Calculations on tetragonal HfNb₄Ir₅ (P4/mmm, tetragonal) with r2SCAN meta-GGA yield a mean Bader charge on hafnium atoms of 1.63 e, a mean Bader charge on niobium atoms of 1.25 e and a mean Bader charge on iridium atoms of -1.33 e.

Calculations on Cs2PaUS6 (Fm-3m) with r2SCAN+rVV10 yield a mean Bader charge on cesium atoms of 0.82 e, a mean Bader charge on protactinium atoms of 2.34 e, a mean Bader charge on uranium atoms of 2.19 e and a mean Bader charge on sulfur atoms of -1.03 e.

Calculations on tetragonal YTiRh₂ (P4/mmm, tetragonal) with r2SCAN meta-GGA yield a mean Bader charge on yttrium atoms of 1.54 e, a mean Bader charge on titanium atoms of 1.50 e and a mean Bader charge on rhodium atoms of -1.52 e.

With r2SCAN+rVV10, we obtain for trigonal Pd₃V₂S₈ (P3̄m1, trigonal) a mean Bader charge on palladium atoms of 0.37 e, a mean Bader charge on vanadium atoms of 1.55 e and a mean Bader charge on sulfur atoms of -0.53 e.